Formula, Space group, Case, Functional, Remark, Result
N on O's site near the interface of amorphous Al2O3 on amorphous InGa3Zn2O8, -, "0.2 Å into the amorphous InGa3Zn2O8 from interface 1, at a site bonded to 1 Al + 1 Ga + 1 Zn", HSE06, one site in one model; this method missed its lab check, isotropic N-14 hyperfine coupling of the atom with the most spin (charge state +3) 23.0 MHz
"Si0.5Ge0.5(100)-(2×1), with one H on each dimer atom, then modified (added O: 13.1 per nm²)", -, "recoil ejection of SiO2(OH)2 from the surface, kick along the outward normal to the group SiO2(OH)2 as a whole with ligands that it shared with its neighbours, which has 1 O-Ge and 1 O-Si bonds to the surface and whose Si lies 1.80 Å below the highest atom, 1.22 nm² cell at 0 K, one trajectory after a recoil of 12.43 eV, the departing fragment being the kicked atoms with any ligands that hung on them, less any that have broken away", r2SCAN molecular dynamics, "may be off, as the trajectory didn't conserve energy well", magnetic moment within the departing fragment's atomic spheres (at 184.32 fs) 0.00 μB
a-InGaO (In:Ga = 3:1), -, "O atom (bonded to 1 In and 2 Ga; to 2 In and 2 Ga without the defect; 3.70 Å from the defect) at interstitial H (charge +1; as a hydroxyl; nearest metals Ga at 2.4 Å, In at 2.6 Å, In at 2.7 Å, In at 2.9 Å and In at 3.1 Å)", LAK on r2SCAN geometries, such values missed their lab check; a learned potential made the glass, quadrupole coupling C_Q of ¹⁷O 4.44 MHz
bare (10-10) face of beta-Si3N4, -, "surface Si atom (bonded to 4 N; 0.6 Å below the adsorbate-free surface's top heavy atom) beside intact adsorbed aniline, coverage 0.76 per nm²", HSE06 ΔSCF on r2SCAN+rVV10 geometries, "its lab check passed, but had no case like this; at best metastable, as a reacted form is lower; a bond of the surface opens", "core-level Si 2p3/2 binding energy (from the vacuum level of the adsorbate-free surface, calibrated to one measured line) 108.54 eV; core-level Si 2p3/2 binding-energy shift (relative to the substrate's own line) 1.11 eV"
otherwise H-covered Si(111), -, "band of the symmetric B-H stretch of BH2 bonded to Si (one mode per cell) at the reacting site after the step BH3(g) → BH2* + H* (at two neighbouring top atoms (bare Si and bare Si)), 1.2 nm² cell", r2SCAN+rVV10, the product may have lower forms, harmonic wavenumber 2560 cm-1; anharmonic wavenumber (Morse estimate) 2461 cm-1; harmonic wavenumber with D in place of H 1853 cm-1
Si2H6* → 2 SiH3* step on the Ni/Si-terminated NiSi(111) surface at a precoverage of 2.6 PF3 per nm², -, 1.16 nm² cell, RPBE//rev-vdW-DF2, "the surface itself rearranges; the layer rearranges into a higher form than its reference, and a lower one may exist", reverse activation barrier from the separately adsorbed products 2.29 eV
Pd2Al3, P-3m1, -, r²SCAN, not checked against measurements, bulk ballistic conductance per area at 300 K (along [2-1-10]) 0.538 ×10¹⁵ S/m²
reaction Hf(CH3O)(MeCp)* → Hf(CH3O)* + (MeCp)* on Si-terminated HfSi(210) (axes b < c < a), -, -, rev-vdW-DF2, DFT didn't follow the whole path, Hf-C distance in the transition state (breaking bond) 2.45 Å; magnitude of the transition state's imaginary frequency (rigid slab) 37 cm-1; net Bader charge on the adsorbate in the transition state -0.22 e; zero-point correction to the forward barrier -0.07 eV